At the r2SCAN+rVV10 and HSE06 level, MnSeTeZn (R3m) shows an elastic constant C11 of 86.6 GPa, an elastic constant C12 of 41.3 GPa, an elastic constant C13 of 34.5 GPa, an elastic constant C33 of 84.0 GPa, an elastic constant C44 of 15.9 GPa and an elastic constant C14 of -6.6 GPa.